At the r2SCAN+rVV10 level, a full inhibitor layer of aniline (bound by aniline + OH* → C6H6N* + H2O) on m-HfO₂(1̄11) with surface hydroxyls present as bridging OH (2.3 nm⁻²) and terminal OH (2.3 nm⁻²) (1.31 nm² periodic slab, molecular surface concentration 4.6 nm⁻²) (remark: the full layer is unfavourable at 200 °C and 100 Pa) shows a HOMO level of the slab relative to vacuum of -4.83 eV and a slab CBM position on the absolute (vacuum) energy scale of -1.79 eV. According to r2SCAN+rVV10, a full inhibitor layer of trimethoxy(phenyl)silane (bound by SiPh(OMe)3 + H* → SiC8H11O2* + CH4O) on amorphous Al₂O₃ with 7.2 OH/nm² (1.11 nm² periodic slab, molecular surface concentration 1.8 nm⁻²) (remark: one patch of a glass that a learned potential made; sensitive to the site; the full layer is bonded otherwise than a lone molecule; the slab has a lower form) has a HOMO level of the slab relative to vacuum of -6.33 eV and a slab CBM position on the absolute (vacuum) energy scale of -2.16 eV.